wurtzite GaN co-doped with Sr (4.17% of cation sites) and Zr (4.17% of cation sites) (unstressed, one Ga44Sr2Zr2N48 SQS, uniform polarity inversion across the flat-layer hexagonal state) was studied in r²SCAN (remark: the same calculation in r2SCAN+rVV10 missed its lab check; real films switch at far lower fields), where its intrinsic Ec from the steepest slope of the path (forward) equals 35.8 MV/cm and its intrinsic coercive field from the maximum slope of the switching path, backward equals 34.2 MV/cm.

the cleavage of the Si–Br bond in the Si(SiH3)3–Br cluster model of halogen-etched silicon by HF2⁻ in aqueous solution (plus 6 explicit H2O, etchant conc. 1 M, proceeding associatively) was studied in PBE0-D3(BJ)/SMD//B3LYP-D4 (remark: this method missed its lab check), where its Δ‡G at 25 °C (greatest increase from the reactants or any preceding local minimum) equals 31.1 kJ mol⁻¹ and its log10(k_Eyring/s⁻¹) per bond at 25 °C with 1 mol/L etchant equals 7.3.

a short-circuited W(111)/wurtzite Al0.86B0.14N(0001)/W(111) capacitor (thickness 8 cation layers, zigzag-chain ordering of the minority cation, bcc-W strained to the film's in-plane lattice, single domain, abrupt interfaces) was studied in RPBE on r²SCAN+rVV10 geometries (remark: the same calculation in r2SCAN+rVV10 missed its lab check; includes any change in the interface's bonding), where its ΔΦB for electrons (P away from electrode − P toward electrode) equals 0.63 eV.

Within PBEsol on r²SCAN+rVV10 geometries, perovskite BaZrO3 with 2 Al for Zr and 1 O vacancy in 8 formula units (lowest arrangement found, stress-free, space group Amm2, pseudocubic axes a ≤ b ≤ c) (remark: not checked against measurements; its symmetry isn't settled) is found to have a mean Born effective charge Z*aa of Al of 3.75 e, a ⟨Z*bb⟩ of Al of 3.75 e, a Born effective charge along c averaged over all Al ions of 2.11 e, a mean Born effective charge Z*aa of O of -2.79 e, a ⟨Z*bb⟩ of O of -2.79 e and a Born effective charge along c averaged over all O ions of -2.76 e.